crystal & symmetry & case & theory & remark & result \\
\hline
Yb$_4$H$_4$BrCl$_3$ & I4mm, #107 & - & hybrid DFT (HSE06) & - & computed band gap 2.83 eV \\
Zn$_2$PdZr$_3$ & P4/mmm, #123 & - & PET-OMat-S (machine-learned potential) & without LO-TO splitting & ω$_{max}$(Γ) 184 cm-1 \\
fluorite-type In$_2$Au & - & - & r2SCAN-L & - & electronic density of states near the Fermi level (within about 0.4 eV) 0.326 states/eV per atom \\
Ca$_3$Sr$_2$Ba$_4$ & C2/m, #12 & (010) surface plane, 9.3 Å thin film & DFT (r2SCAN) & - & γ$_{surf}$ 0.38 J m-2 \\
SnIrU & P-62m, #189 & - & DFT-PBEsol & - & magnetic moment per atom 0.70 μ_B/atom \\
Zn$_2$Ni$_3$Hf & P-3m1, #164 & Cu at the Zn position (next to 3 Hf, 8 Ni and 3 Zn), substituted fraction x = 1/12 & DFT (r2SCAN) & - & electronic density of states near the Fermi level (within about 0.4 eV) 0.586 states/eV per atom \\
GaBiO$_3$ & P2$_1$/c, #14 & (001) surface plane, 15.1 Å thin film & hybrid DFT (HSE06) & - & avg. NN distance r$_{NN}$ 1.931 Å; film thickness t from the outermost nuclear positions 13.94 Å; smallest interatomic separation 1.817 Å \\
InTeS & Cmcm & (100) surface, 7.8 Å film & hybrid DFT (HSE06) & doubtful & electronic density of states near the Fermi level (within about 0.2 eV) 0.267 states/eV per atom \\
double perovskite strontium aluminum tantalate & - & In at the Ta position, substituted fraction x = 1/4 & MS0 & - & maximum spin magnetic moment on a single atom 0.148 μB \\
Ag4Al3GaSe8 & P1 & - & MS-B86bl & doubtful: it includes the strain energy of another functional's geometry & energy relative to the composition-weighted average of AgAlSe$_2$ and AgGaSe$_2$ in their Pna21 forms 0.751 meV atom⁻¹ \\
NiTiBaAs$_2$ & I-4m2, #119 & (100) surface plane, 10.0 Å thin film & DFT (r2SCAN) & - & maximum spin magnetic moment on a single atom 0.621 μB \\
Au$_3$AgY$_2$Mg$_2$ & I4mm, #107 & - & DFT-PBEsol & - & incompressibility 82 GPa \\